With DFT (r2SCAN), we obtain for the BHf2N (01-15) surface (space group R-3m, no. 166) a work function of 3.70 eV. Calculations on Be4Se5Zn (space group Cmc21, no. 36) with r2SCAN+rVV10 yield a magnetic moment of 0.00 μB per atom. Calculations on Ta13TlW6 (space group P4/nmm, no. 129) with DFT (PBEsol) yield a formation energy of -0.02 eV per atom. With DFT (r2SCAN), we obtain for Al2As2CsIr4 (space group P4/mmm, no. 123) a magnetic moment of 0.00 μB per atom.